DFT-PBEsol gives ordered Ba₀.₅Sr₀.₅SO₄ [#164] a c33 of 79.00 GPa, a c44 of 29.16 GPa, a Voigt-Reuss-Hill Poisson ratio ν_VRH of 0.325, a speed of sound (longitudinal, polycrystalline) of 4.829 km/s, a transverse sound velocity vt of the polycrystalline aggregate of 2.458 km/s and a Debye temperature from elastic constants of 320.9 K.

DFT-PBEsol predicts that BiCd₂Rb₂Sb [#99] (in the Rb₂Cd₂AsBi lattice) has a c33 of 44.57 GPa, a c44 of 6.20 GPa, a Voigt-Reuss-Hill Poisson ratio ν_VRH of 0.332, a speed of sound (longitudinal, polycrystalline) of 2.703 km/s, a transverse sound velocity vt of the polycrystalline aggregate of 1.355 km/s and a Debye temperature from elastic constants of 142.7 K.

DFT (r2SCAN) gives AuInSe₂ [#166] a c33 of 206.7 GPa, a c44 of 3.00 GPa and a Voigt-Reuss-Hill Poisson ratio ν_VRH of 0.416.

HSE03 predicts that ordered ScGa₀.₅Al₁.₅ [#166] has a c33 of 177.8 GPa, a c44 of 74.87 GPa, a Voigt-Reuss-Hill Poisson ratio ν_VRH of 0.191, a speed of sound (longitudinal, polycrystalline) of 7.092 km/s, a transverse sound velocity vt of the polycrystalline aggregate of 4.381 km/s and a Debye temperature from elastic constants of 550.4 K.

rev-vdW-DF2 gives CS₂ [#136] a c33 of 8.95 GPa, a c44 of 3.33 GPa and a Voigt-Reuss-Hill Poisson ratio ν_VRH of 0.356.

DFT-PBEsol predicts that Ba₂FeNZn [#123] (remark: not the ground state; doubtful) has a c33 of 250.3 GPa, a c44 of 21.59 GPa, a Voigt-Reuss-Hill Poisson ratio ν_VRH of 0.288, a speed of sound (longitudinal, polycrystalline) of 4.100 km/s, a transverse sound velocity vt of the polycrystalline aggregate of 2.236 km/s and a Debye temperature from elastic constants of 262.2 K.

DFT-PBEsol gives N₄NbTi₄ [#87] a c33 of 468.9 GPa, a c44 of 132.4 GPa, a Voigt-Reuss-Hill Poisson ratio ν_VRH of 0.257, a speed of sound (longitudinal, polycrystalline) of 8.844 km/s, a transverse sound velocity vt of the polycrystalline aggregate of 5.057 km/s and a Debye temperature from elastic constants of 764.9 K.

DFT (LDA) gives BaSe [#194] a c33 of 94.07 GPa, a c44 of 27.29 GPa, a Voigt-Reuss-Hill Poisson ratio ν_VRH of 0.282, a speed of sound (longitudinal, polycrystalline) of 3.660 km/s, a transverse sound velocity vt of the polycrystalline aggregate of 2.017 km/s and a Debye temperature from elastic constants of 206.8 K.

hybrid DFT (HSE06) predicts that Ag₃Ir₂Sc₃ [#189] has a c33 of 186.5 GPa, a c44 of 46.38 GPa, a Voigt-Reuss-Hill Poisson ratio ν_VRH of 0.315, a speed of sound (longitudinal, polycrystalline) of 4.253 km/s, a transverse sound velocity vt of the polycrystalline aggregate of 2.212 km/s and a Debye temperature from elastic constants of 278.5 K.

DFT (r2SCAN) gives Ta2IrO6 [P-3m1] a c33 of 390.2 GPa, a c44 of 101.0 GPa, a Voigt-Reuss-Hill Poisson ratio ν_VRH of 0.343, a speed of sound (longitudinal, polycrystalline) of 5.926 km/s, a transverse sound velocity vt of the polycrystalline aggregate of 2.900 km/s and a Debye temperature from elastic constants of 444.4 K.

hybrid DFT (HSE06) gives H₅K₂Sc [#123] (in the K₂AlH₅ lattice) a c33 of 117.2 GPa, a c44 of 16.05 GPa, a Voigt-Reuss-Hill Poisson ratio ν_VRH of 0.304, a speed of sound (longitudinal, polycrystalline) of 5.651 km/s, a transverse sound velocity vt of the polycrystalline aggregate of 2.996 km/s and a Debye temperature from elastic constants of 399.7 K.

DFT-PBEsol predicts that C₂NiSc [#129] has a c33 of 425.0 GPa, a c44 of 74.76 GPa, a Voigt-Reuss-Hill Poisson ratio ν_VRH of 0.281, a speed of sound (longitudinal, polycrystalline) of 7.966 km/s, a transverse sound velocity vt of the polycrystalline aggregate of 4.394 km/s and a Debye temperature from elastic constants of 677.5 K.

HSE06+D3(BJ) predicts that ordered Zr₀.₂₅Ti₀.₇₅Se₂ [#166] has a c33 of 62.42 GPa, a c44 of 7.59 GPa and a Voigt-Reuss-Hill Poisson ratio ν_VRH of 0.284.

hybrid DFT (HSE06) predicts that Rb2CaSe2O8 [R-3m] has a c33 of 69.27 GPa, a c44 of 17.84 GPa, a Voigt-Reuss-Hill Poisson ratio ν_VRH of 0.294, a speed of sound (longitudinal, polycrystalline) of 4.028 km/s, a transverse sound velocity vt of the polycrystalline aggregate of 2.176 km/s and a Debye temperature from elastic constants of 287.1 K.

DFT (r2SCAN) predicts that C₃N₃V₂W₄ [#156] (in the Nb₂W₄C₃N₃ lattice) has a c33 of 655.4 GPa, a c44 of 164.6 GPa, a Voigt-Reuss-Hill Poisson ratio ν_VRH of 0.195, a speed of sound (longitudinal, polycrystalline) of 6.641 km/s, a transverse sound velocity vt of the polycrystalline aggregate of 4.086 km/s and a Debye temperature from elastic constants of 611.1 K.

DFT-PBEsol predicts that ThSi2-type BaGe₂ [#141] has a c33 of 97.12 GPa, a c44 of 21.76 GPa, a Voigt-Reuss-Hill Poisson ratio ν_VRH of 0.273, a speed of sound (longitudinal, polycrystalline) of 3.691 km/s, a transverse sound velocity vt of the polycrystalline aggregate of 2.063 km/s and a Debye temperature from elastic constants of 227.0 K.